DFT results

DFT (r2SCAN) gives K4Na2PBi in P-6m2 (remark: without LO-TO splitting) a maximum zone-center phonon frequency (no LO-TO splitting) of 173 cm-1.
DFT (LDA) gives α-magnesium metal (+3% biaxial (0001) strain at constant perpendicular cell length) (remark: without LO-TO splitting) a maximum zone-center phonon frequency (no LO-TO splitting) of 243 cm-1. Experiment gives unstrained Mg (hcp, P63/mmc) a highest zone-centre phonon of 7.23 THz (290 K, Γ3+ mode, from force-constant fit to measured phonon data).
DFT-PBEsol predicts that PtSbSe in P3m1 (remark: without LO-TO splitting) has a maximum zone-center phonon frequency (no LO-TO splitting) of 180 cm-1.
PET-MAD-S 1.6 (machine-learned potential) predicts that SnGeP2 in I-42d (remark: without LO-TO splitting) has a maximum zone-center phonon frequency (no LO-TO splitting) of 351 cm-1.
MACE-MPA-0 (machine-learned potential) predicts that CaMg6Lu in P-6m2 (remark: without LO-TO splitting) has a maximum zone-center phonon frequency (no LO-TO splitting) of 221 cm-1.
MACE-MPA-0 (machine-learned potential) gives HgMg2S2Se in P3m1 (remark: without LO-TO splitting) a maximum zone-center phonon frequency (no LO-TO splitting) of 324 cm-1.
SevenNet-l3i5 (machine-learned potential) gives Mg2Cd3InCu2 in C222 (remark: doubtful: it relaxed to a cell whose proportions differ from the given one's by over 8%; without LO-TO splitting) a maximum zone-center phonon frequency (no LO-TO splitting) of 252 cm-1.
DFT (LDA) predicts that HgPbTe2 in P63mc (remark: without LO-TO splitting) has a maximum zone-center phonon frequency (no LO-TO splitting) of 144 cm-1.
MACE-MPA-0 (machine-learned potential) predicts that InSbTe2 in P4/mmm (remark: without LO-TO splitting) has a maximum zone-center phonon frequency (no LO-TO splitting) of 94 cm-1.
PET-OMat-S (machine-learned potential) gives Be2Cd3Se2Te3 in R3m (remark: without LO-TO splitting) a maximum zone-center phonon frequency (no LO-TO splitting) of 475 cm-1.
DFT (LDA) gives Ag2IrCl6 in R-3 (remark: without LO-TO splitting) a maximum zone-center phonon frequency (no LO-TO splitting) of 339 cm-1.
MACE-MPA-0 (machine-learned potential) gives Y2Pt3PdGa2 in P3m1 (remark: without LO-TO splitting) a maximum zone-center phonon frequency (no LO-TO splitting) of 183 cm-1.
DFT-PBEsol gives AuIF6 in R-3 (remark: without LO-TO splitting) a maximum zone-center phonon frequency (no LO-TO splitting) of 441 cm-1.
DFT-PBEsol gives lithium hexafluoroplumbate(IV) in P321 (remark: without LO-TO splitting) a maximum zone-center phonon frequency (no LO-TO splitting) of 515 cm-1.
DFT-PBEsol predicts that FeIr2Rh in I-4m2 (remark: without LO-TO splitting) has a maximum zone-center phonon frequency (no LO-TO splitting) of 219 cm-1.
DFT-PBEsol gives LuCuMgAs2 in P3m1 (remark: without LO-TO splitting) a maximum zone-center phonon frequency (no LO-TO splitting) of 319 cm-1.